Simulation summary

Formula & System & Theory & Remark & log10 of the first-order rate constant for reaction of the adsorbed species, in s⁻¹, at 250 °C \\
\hline
dehydrated amorphous SiO$_{2}$ with 1.4 free OH groups per nm² and strained, exposed Si atoms & reaction O-H* + SiHCl3 → O-SiHCl2* + HCl, surface cell area 1.45 nm², p = 10 Pa & transition-state theory on HSE06-D3(BJ)//r²SCAN+rVV10 & r2SCAN+rVV10 missed its lab check on sticking probabilities; a higher saddle may lie on the way; one patch of a glass that a learned potential made; the slab has a lower form; with estimated vibrations & 2.5 \\